Crystal; Symmetry; Case; Method; Remark; Principal ³³S hyperfine value (smallest in size) [MHz]; Principal ³³S hyperfine value (middle in size) [MHz]; Principal ³³S hyperfine value (largest in size) [MHz]
alpha-quartz SiO2; P3221; C on O's site next to S on O's site, charge +1, spin 1/2, about C1 symmetry, nucleus: S with 1 C at 1.76 Å and 2 Si at 2.18 to 2.27 Å, part of the defect, 1.76 Å from the atom with the most spin; HSE06 hybrid DFT; the isotropic part lacks core polarization; 17.5; 22.2; 47.4
diamond (carbon); -; H–S defect pair (H_i–S_C), charge 0, spin 1/2, about Cs symmetry, nucleus: S with 1 H at 1.28 Å and 4 C at 1.71 to 1.78 Å, part of the defect and with the most spin; HSE06 hybrid DFT; the isotropic part lacks core polarization; 64.8; 67.7; 145
monoclinic hafnium oxide; -; S–In defect pair (S_O–In_Hf), charge 0, spin 1/2, on the O site with 3 Hf at a mean 2.08 Å, about C1 symmetry, nucleus: S with 1 In at 2.36 Å, 2 O at 2.36 to 2.62 Å and 3 Hf at 2.46 to 2.84 Å, part of the defect and with the most spin; HSE06 hybrid DFT; "this charge is never the stable one; the isotropic part lacks core polarization"; -12.4; -13.2; 138